First-principles data

H-decorated O vacancy near the interface of amorphous Al$_{2}$O$_{3}$ on amorphous SiO$_{2}$, z = 2.1 Å into amorphous Al$_{2}$O$_{3}$, with z = 0 at interface 1 | r2SCAN (remark: one site in one model; a metastable level in HSE06; the glass itself may hold the carrier; the same calculation in HSE06 missed its lab check) | E(+1/0) − E$_{V}$, with E$_{V}$ of amorphous Al$_{2}$O$_{3}$: 4.06 eV
a P vacancy near the interface of Al2O3 on In-terminated InP(001), 2.0 Å into the InP from interface 1, the upper cation-terminated (001) face of InP against Al2O3, at a site bonded to 4 In | HSE06 (remark: one site in one model; one charge is only metastable; includes a wider rearrangement of the stack; this method missed its lab check) | E(+2/+1) − E$_{V}$, with E$_{V}$ of amorphous Al$_{2}$O$_{3}$: 1.13 eV | E$_{C}$ − E$_{t}$ (+2/+1, a-Al$_{2}$O$_{3}$): 4.31 eV